Computed values

Within r2SCAN, an O atom (bonded to 4 Zn; 4.00 Å from the defect) at interstitial H (charge -1; as a hydroxyl; nearest metals Zn at 2.2 Å, Zn at 2.4 Å, Zn at 2.4 Å, Zn at 2.4 Å and Zn at 2.7 Å) in non-crystalline Ga-Zn oxide of metal composition Ga:Zn = 1:2 (remark: not checked against measurements; a learned potential made the glass; metals trap two of the electrons, and in HSE06 such forms are almost never as stable as charge +1; includes a lasting rearrangement of the glass; without the cell's charged background, about 0.2 eV higher per unit of positive charge; with the core hole its sign may differ) is found to have an initial-state O 1s binding-energy shift (relative to its element's mean in the defect-free film) of -0.29 eV and an initial-state O 1s binding-energy shift (relative to the same atom without the defect) of -0.08 eV.
Within r2SCAN, an O atom (bonded to 3 Ga; 3.19 Å from the defect) at two interstitial H from a split H2 (charge 0; as one H on metal and a hydroxyl; the metals nearest to either H are Ga at 1.6 Å, Ga at 2.4 Å, Ga at 2.5 Å, Zn at 2.8 Å and Ga at 3.0 Å) in non-crystalline Ga-Zn oxide of metal composition Ga:Zn = 5:1 (remark: not checked against measurements; a learned potential made the glass; with the core hole its sign may differ) is found to have an initial-state O 1s binding-energy shift (relative to its element's mean in the defect-free film) of 0.01 eV and an initial-state O 1s binding-energy shift (relative to the same atom without the defect) of 0.05 eV.
An O atom (bonded to 1 Ga and 2 Zn; to 1 Ga and 3 Zn without the defect; 1.69 Å from the defect) at interstitial H (charge +1; as a hydroxyl; nearest metals Zn at 2.2 Å, Ga at 2.3 Å, Zn at 2.4 Å, Zn at 2.6 Å and Ga at 2.6 Å) in amorphous Ga-Zn oxide (Ga:Zn = 1:1) was studied in r2SCAN (remark: not checked against measurements; a learned potential made the glass; without the cell's charged background, about 0.2 eV higher per unit of positive charge; with the core hole its sign may differ), where its initial-state O 1s binding-energy shift (relative to its element's mean in the defect-free film) equals -0.08 eV and its initial-state O 1s binding-energy shift (relative to the same atom without the defect) equals 0.01 eV.
Within r2SCAN, an O atom (bonded to 2 In and 1 Ga; 2.67 Å from the defect) at interstitial H (charge +1; as a hydroxyl; nearest metals In at 2.5 Å, In at 2.7 Å, Ga at 2.7 Å, In at 2.7 Å and In at 2.9 Å) in amorphous In-Ga oxide (In:Ga = 2:1) (remark: not checked against measurements; a learned potential made the glass; without the cell's charged background, about 0.2 eV higher per unit of positive charge; with the core hole its sign may differ) is found to have an initial-state O 1s binding-energy shift (relative to its element's mean in the defect-free film) of -0.05 eV and an initial-state O 1s binding-energy shift (relative to the same atom without the defect) of 0.21 eV.
Within r2SCAN, an O atom (bonded to 2 In and 2 Zn; 2.77 Å from the defect) at interstitial H (charge -1; as a hydroxyl; nearest metals Zn at 2.5 Å, Zn at 2.5 Å, In at 2.7 Å, In at 2.9 Å and Zn at 3.0 Å) in non-crystalline In-Zn oxide of metal composition In:Zn = 1:2 (remark: not checked against measurements; a learned potential made the glass; it may ionize in a larger cell; metals trap two of the electrons, and in HSE06 such forms are almost never as stable as charge +1; includes a lasting rearrangement of the glass; without the cell's charged background, about 0.2 eV higher per unit of positive charge; with the core hole its sign may differ) is found to have an initial-state O 1s binding-energy shift (relative to its element's mean in the defect-free film) of -0.23 eV and an initial-state O 1s binding-energy shift (relative to the same atom without the defect) of -0.11 eV.
An O atom (bonded to 3 In and 1 Ga; 2.79 Å from the defect) at an O vacancy (charge 0; the missing O was bonded to 2 Ga and 1 Zn; nearest metals Ga at 1.5 Å, Ga at 1.7 Å, Zn at 2.1 Å, Ga at 3.2 Å and In at 3.5 Å) in amorphous indium gallium zinc oxide with an atomic ratio of In:Ga:Zn = 10:1:1 was studied in r2SCAN (remark: not checked against measurements; a learned potential made the glass; it may ionize in a larger cell; with the core hole its sign may differ), where its initial-state O 1s binding-energy shift (relative to its element's mean in the defect-free film) equals 0.33 eV and its initial-state O 1s binding-energy shift (relative to the same atom without the defect) equals -0.04 eV.
An O atom (bonded to 2 In and 1 Ga; 3.90 Å from the defect) at an O vacancy holding one H (charge -1; as H on metal; the missing O was bonded to 2 In and 2 Ga; nearest metals Ga at 2.3 Å, In at 2.3 Å, Ga at 2.5 Å, In at 2.7 Å and Ga at 2.8 Å) in non-crystalline In-Ga oxide of metal composition In:Ga = 1:1 was studied in r2SCAN (remark: not checked against measurements; a learned potential made the glass; it may ionize in a larger cell; metals trap two of the electrons, and in HSE06 such forms are almost never as stable as charge +1; without the cell's charged background, about 0.2 eV higher per unit of positive charge; with the core hole its sign may differ), where its initial-state O 1s binding-energy shift (relative to its element's mean in the defect-free film) equals 0.26 eV and its initial-state O 1s binding-energy shift (relative to the same atom without the defect) equals 0.01 eV.
Within r2SCAN, an O atom (bonded to 1 In and 2 Ga; 3.74 Å from the defect) at interstitial H (charge -1; as H on metal; nearest metals Zn at 1.7 Å, In at 2.0 Å, Ga at 3.0 Å, In at 3.3 Å and Zn at 3.4 Å) in amorphous indium gallium zinc oxide with an atomic ratio of In:Ga:Zn = 3:2:1 (remark: not checked against measurements; a learned potential made the glass; usually not the lowest form at this charge; includes a lasting rearrangement of the glass; without the cell's charged background, about 0.2 eV higher per unit of positive charge; with the core hole its sign may differ) is found to have an initial-state O 1s binding-energy shift (relative to its element's mean in the defect-free film) of 0.52 eV and an initial-state O 1s binding-energy shift (relative to the same atom without the defect) of 0.37 eV.
An O atom (bonded to 1 In, 1 Ga and 1 Zn; 2.62 Å from the defect) at interstitial H (charge -1; as H on metal; nearest metals Ga at 1.6 Å, Zn at 2.6 Å, Ga at 2.8 Å, Zn at 2.9 Å and In at 3.0 Å) in amorphous In-Ga-Zn oxide (In:Ga:Zn = 1:2:1) was studied in r2SCAN (remark: not checked against measurements; a learned potential made the glass; usually not the lowest form at this charge; includes a lasting rearrangement of the glass; without the cell's charged background, about 0.2 eV higher per unit of positive charge; with the core hole its sign may differ), where its initial-state O 1s binding-energy shift (relative to its element's mean in the defect-free film) equals -0.46 eV and its initial-state O 1s binding-energy shift (relative to the same atom without the defect) equals -0.07 eV.
An O atom (bonded to 1 In and 3 Zn; 3.95 Å from the defect) at interstitial H (charge -1; as a hydroxyl; nearest metals Zn at 2.3 Å, Zn at 2.5 Å, Zn at 2.7 Å, In at 2.7 Å and In at 2.7 Å) in non-crystalline In-Zn oxide of metal composition In:Zn = 1:3 was studied in r2SCAN (remark: not checked against measurements; a learned potential made the glass; it may ionize in a larger cell; metals trap two of the electrons, and in HSE06 such forms are almost never as stable as charge +1; without the cell's charged background, about 0.2 eV higher per unit of positive charge; with the core hole its sign may differ), where its initial-state O 1s binding-energy shift (relative to its element's mean in the defect-free film) equals 0.18 eV and its initial-state O 1s binding-energy shift (relative to the same atom without the defect) equals -0.15 eV.
Within r2SCAN, an O atom (bonded to 3 In and 1 Zn; 3.00 Å from the defect) at an O vacancy with one H 2.6 Å away (charge -1; as H on metal; the missing O was bonded to 3 In and 1 Zn; the metals nearest to the vacant site are In at 1.8 Å, Zn at 2.3 Å, In at 2.3 Å, In at 2.6 Å and Zn at 2.8 Å) in amorphous indium gallium zinc oxide with an atomic ratio of In:Ga:Zn = 2:1:3 (remark: not checked against measurements; a learned potential made the glass; it may ionize in a larger cell; metals trap two of the electrons, and in HSE06 such forms are almost never as stable as charge +1; without the cell's charged background, about 0.2 eV higher per unit of positive charge; with the core hole its sign may differ) is found to have an initial-state O 1s binding-energy shift (relative to its element's mean in the defect-free film) of -0.12 eV and an initial-state O 1s binding-energy shift (relative to the same atom without the defect) of -0.41 eV.
Within r2SCAN, an O atom (bonded to 1 In and 2 Ga; 3.28 Å from the defect) at an O vacancy (charge 0; the missing O was bonded to 3 Ga; nearest metals Ga at 1.7 Å, Ga at 2.2 Å, Ga at 2.2 Å, Ga at 3.4 Å and Ga at 3.5 Å) in non-crystalline In-Ga oxide of metal composition In:Ga = 1:5 (remark: not checked against measurements; a learned potential made the glass; includes a lasting rearrangement of the glass; with the core hole its sign may differ) is found to have an initial-state O 1s binding-energy shift (relative to its element's mean in the defect-free film) of 0.08 eV and an initial-state O 1s binding-energy shift (relative to the same atom without the defect) of -0.20 eV.
An O atom (bonded to 3 In and 1 Zn; 3.42 Å from the defect) at interstitial H (charge +1; as a hydroxyl; nearest metals Zn at 2.4 Å, In at 2.6 Å, In at 2.7 Å, In at 2.8 Å and Zn at 2.8 Å) in non-crystalline In-Zn oxide of metal composition In:Zn = 5:1 was studied in r2SCAN (remark: not checked against measurements; a learned potential made the glass; without the cell's charged background, about 0.2 eV higher per unit of positive charge; with the core hole its sign may differ), where its initial-state O 1s binding-energy shift (relative to its element's mean in the defect-free film) equals 0.38 eV and its initial-state O 1s binding-energy shift (relative to the same atom without the defect) equals 0.14 eV.
An O atom (bonded to 2 In and 1 Zn; to 2 In, 1 Ga and 1 Zn without the defect; 3.52 Å from the defect) at interstitial H (charge +1; as a hydroxyl; nearest metals In at 2.6 Å, In at 2.7 Å, Ga at 2.7 Å, In at 2.8 Å and In at 3.0 Å) in amorphous indium gallium zinc oxide with an atomic ratio of In:Ga:Zn = 2:1:2 was studied in r2SCAN (remark: not checked against measurements; a learned potential made the glass; without the cell's charged background, about 0.2 eV higher per unit of positive charge; with the core hole its sign may differ), where its initial-state O 1s binding-energy shift (relative to its element's mean in the defect-free film) equals -0.35 eV and its initial-state O 1s binding-energy shift (relative to the same atom without the defect) equals -0.18 eV.
Within r2SCAN, an O atom (bonded to 2 In and 1 Ga; 2.82 Å from the defect) at an O vacancy (charge 0; the missing O was bonded to 1 In and 2 Ga; nearest metals Ga at 1.6 Å, In at 1.7 Å, Ga at 2.2 Å, Zn at 2.9 Å and In at 3.1 Å) in amorphous In-Ga-Zn oxide (In:Ga:Zn = 2:3:1) (remark: not checked against measurements; a learned potential made the glass; with the core hole its sign may differ) is found to have an initial-state O 1s binding-energy shift (relative to its element's mean in the defect-free film) of 0.49 eV and an initial-state O 1s binding-energy shift (relative to the same atom without the defect) of 0.25 eV.
An O atom (bonded to 1 Ga and 2 Zn; 2.55 Å from the defect) at interstitial H (charge +1; as a hydroxyl; nearest metals In at 2.7 Å, In at 2.8 Å, Zn at 2.9 Å, Zn at 2.9 Å and Ga at 3.1 Å) in amorphous indium gallium zinc oxide with an atomic ratio of In:Ga:Zn = 1:1:2 was studied in r2SCAN (remark: not checked against measurements; a learned potential made the glass; without the cell's charged background, about 0.2 eV higher per unit of positive charge; with the core hole its sign may differ), where its initial-state O 1s binding-energy shift (relative to its element's mean in the defect-free film) equals 0.17 eV and its initial-state O 1s binding-energy shift (relative to the same atom without the defect) equals 0.10 eV.
Within r2SCAN, an O atom (bonded to 4 In; 2.61 Å from the defect) at an O vacancy holding two H (charge 0; as two H on metals; the missing O was bonded to 3 In and 1 Zn; nearest metals In at 2.2 Å, Zn at 2.2 Å, In at 2.3 Å, In at 2.5 Å and Ga at 3.2 Å) in amorphous indium gallium zinc oxide with an atomic ratio of In:Ga:Zn = 4:1:1 (remark: not checked against measurements; a learned potential made the glass; with the core hole its sign may differ) is found to have an initial-state O 1s binding-energy shift (relative to its element's mean in the defect-free film) of -0.01 eV and an initial-state O 1s binding-energy shift (relative to the same atom without the defect) of 0.00 eV.
Within r2SCAN, an O atom (bonded to 1 In and 2 Ga; 3.12 Å from the defect) at an O vacancy (charge 0; the missing O was bonded to 2 Ga; nearest metals Ga at 1.7 Å, Ga at 1.7 Å, Zn at 2.7 Å, Ga at 2.9 Å and Zn at 3.1 Å) in amorphous In-Ga-Zn oxide (In:Ga:Zn = 1:4:1) (remark: not checked against measurements; a learned potential made the glass; with the core hole its sign may differ) is found to have an initial-state O 1s binding-energy shift (relative to its element's mean in the defect-free film) of -0.15 eV and an initial-state O 1s binding-energy shift (relative to the same atom without the defect) of 0.01 eV.
An O atom (bonded to 2 Ga and 2 Zn; 3.06 Å from the defect) at interstitial H (charge -1; as H on metal; nearest metals Zn at 1.6 Å, Zn at 1.7 Å, Zn at 2.8 Å, Ga at 3.0 Å and Zn at 3.1 Å) in amorphous Ga-Zn oxide (Ga:Zn = 2:1) was studied in r2SCAN (remark: not checked against measurements; a learned potential made the glass; usually not the lowest form at this charge; without the cell's charged background, about 0.2 eV higher per unit of positive charge; with the core hole its sign may differ), where its initial-state O 1s binding-energy shift (relative to its element's mean in the defect-free film) equals 0.39 eV and its initial-state O 1s binding-energy shift (relative to the same atom without the defect) equals -0.05 eV.
Within r2SCAN, an O atom (neighbours Zn at 1.96 Å (which has 4 O), Zn at 1.98 Å (4 O), Zn at 2.06 Å (5 O), In at 2.23 Å (6 O)) in amorphous In-Zn oxide (In:Zn = 1:5) (defect-free, quenched sample 3) (remark: not checked against measurements; a learned potential made the glass) is found to have an initial-state O 1s binding-energy shift (relative to its element's mean in the defect-free film) of -0.18 eV.
Within r2SCAN, an O atom (bonded to 3 Ga; 2.91 Å from the defect) at an O vacancy holding one H (charge -1; as H on metal; the missing O was bonded to 3 Ga; nearest metals Ga at 1.4 Å, Ga at 1.5 Å, Ga at 2.6 Å, Ga at 2.8 Å and Ga at 3.4 Å) in amorphous Ga2O3 (remark: not checked against measurements; a learned potential made the glass; the structure isn't a minimum in HSE06; metals trap two of the electrons; without the cell's charged background, about 0.2 eV higher per unit of positive charge; with the core hole its sign may differ) is found to have an initial-state O 1s binding-energy shift (relative to its element's mean in the defect-free film) of -0.28 eV and an initial-state O 1s binding-energy shift (relative to the same atom without the defect) of -0.12 eV.
Within r2SCAN, an O atom (bonded to 2 In and 2 Zn; 3.22 Å from the defect) at an O vacancy holding one H (charge +1; as H on metal; the missing O was bonded to 1 In, 1 Ga and 1 Zn; nearest metals Ga at 1.7 Å, Zn at 1.8 Å, In at 2.3 Å, Zn at 3.4 Å and In at 3.5 Å) in amorphous indium gallium zinc oxide with an atomic ratio of In:Ga:Zn = 5:1:3 (remark: not checked against measurements; a learned potential made the glass; without the cell's charged background, about 0.2 eV higher per unit of positive charge; with the core hole its sign may differ) is found to have an initial-state O 1s binding-energy shift (relative to its element's mean in the defect-free film) of -0.10 eV and an initial-state O 1s binding-energy shift (relative to the same atom without the defect) of 0.17 eV.
An O atom (bonded to 1 In and 2 Ga; 3.63 Å from the defect) at an O vacancy (charge 0; the missing O was bonded to 1 In and 2 Ga; nearest metals Ga at 1.5 Å, In at 1.5 Å, Ga at 2.5 Å, Ga at 3.3 Å and In at 3.4 Å) in non-crystalline In-Ga oxide of metal composition In:Ga = 1:2 was studied in r2SCAN (remark: not checked against measurements; a learned potential made the glass; with the core hole its sign may differ), where its initial-state O 1s binding-energy shift (relative to its element's mean in the defect-free film) equals -0.03 eV and its initial-state O 1s binding-energy shift (relative to the same atom without the defect) equals -0.07 eV.
An O atom (bonded to 3 In and 1 Zn; 3.42 Å from the defect) at an O vacancy (charge +2; the missing O was bonded to 1 In, 2 Ga and 1 Zn; nearest metals Zn at 2.2 Å, Ga at 2.3 Å, Ga at 2.4 Å, In at 2.5 Å and Zn at 3.4 Å) in amorphous indium gallium zinc oxide with an atomic ratio of In:Ga:Zn = 3:1:2 was studied in r2SCAN (remark: not checked against measurements; a learned potential made the glass; without the cell's charged background, about 0.2 eV higher per unit of positive charge; with the core hole its sign may differ), where its initial-state O 1s binding-energy shift (relative to its element's mean in the defect-free film) equals 0.20 eV and its initial-state O 1s binding-energy shift (relative to the same atom without the defect) equals 0.20 eV.